Crystal	System	Method	Remark	log10 θ_eq of the intact molecule at 250 °C, neglecting reactions
amorphous SiO2 with 4.1 OH per nm²	tricarbonyl(trimethylenemethane)ruthenium adsorbed on a full inhibitor layer of (tert-butyl)(dimethylamino)dimethylsilane (bound by SiMe2(tBu)(NMe2) + H* → SiC6H15* + C2H7N; 2.1 per nm²), 1.45 nm² cell, gas at 10 Pa	transition-state theory on r2SCAN+rVV10	not checked against measurements; one patch of a glass that a learned potential made; the slab has a lower form; with estimated vibrations	-8.2